First-principles data

compound & case & method & remark & result \\
\hline
Ga-vacancy defect near the interface of a pseudomorphically strained Al0.5Ga0.5N epilayer on GaN(0001) & in Al0.5Ga0.5N, 3.5 Å from interface 2 (GaN (000-1), N face, against Al0.5Ga0.5N), 4 N neighbours & HSE06 & one site in one model; one charge is only metastable; the defect moves or rebonds away from this site; this method missed its lab check & vertical level above valence band of GaN (charge +4 to +3) 0.65 eV; relaxation energy after the vertical transition (charge +4 to +3) 0.77 eV; mass-weighted displacement ΔQ between the charge states (+4/+3) 1.9 amu^½ Å \\
interstitial O near the interface of SiO2 on the polar faces of GaN & 5.1 Å into the GaN from interface 2, the N face, (000-1), of GaN against SiO2, bonded to 4 Ga at charge +2, bonded to 3 Ga at charge -2 & HSE06 & one site in one model; one charge is only metastable; this method missed its lab check; includes rebonding & vertical level above valence band of GaN (charge -1 to 0) 0.67 eV; relaxation energy after the vertical transition (charge -1 to 0) 2.83 eV; mass-weighted displacement ΔQ between the charge states (0/-1) 10.7 amu^½ Å \\
near-interface interstitial H atom in the HfO2-on-GaN(0001) stack & 5.1 Å from interface 2 toward the GaN bulk, N-polar GaN(000-1) in contact with HfO2, +1 charge state bonded to 1 N, -1 charge state bonded to 3 Ga & HSE06 & one site in one model; a metastable level; this method missed its lab check & vertical level above valence band of GaN (charge 0 to -1) 2.94 eV; relaxation energy after the vertical transition (charge 0 to -1) 1.12 eV; vertical level above valence band of GaN (charge -1 to 0) 0.93 eV; relaxation energy after the vertical transition (charge -1 to 0) 0.89 eV; mass-weighted displacement ΔQ between the charge states (0/-1) 2.6 amu^½ Å \\
an O vacancy near the interface of Al2SiO5 on GaN(0001) & 3.3 Å into the amorphous Al2SiO5 from interface 1, the Ga face, (0001), of GaN against Al2SiO5, at a site bonded to 2 Al + 1 Si & HSE06 & one site in one model; a metastable level; this method missed its lab check; includes rebonding & vertical level above valence band of GaN (charge +1 to 0) 3.53 eV; relaxation energy after the vertical transition (charge +1 to 0) 1.81 eV; vertical level above valence band of GaN (charge 0 to +1) -0.16 eV; relaxation energy after the vertical transition (charge 0 to +1) 1.88 eV; mass-weighted displacement ΔQ between the charge states (+1/0) 10.5 amu^½ Å \\
nitrogen vacancy near the Si3N4/GaN(1-100) interface & 1.6 Å into the GaN from interface 2, site bonded to 4 Ga & HSE06 & one site in one model; one charge is only metastable; a charge may be bound only by the small cell; this method missed its lab check; includes rebonding & vertical level above valence band of GaN (charge -3 to -2) 3.31 eV; relaxation energy after the vertical transition (charge -3 to -2) 0.83 eV; mass-weighted displacement ΔQ between the charge states (-2/-3) 9.4 amu^½ Å \\